Simulation summary

When monoclinic H₂Na₂OTe (Pm) (under uniaxial strain of -1% in the [010] direction) is calculated with HSE06@PBE, the calculated band gap is 2.29 eV.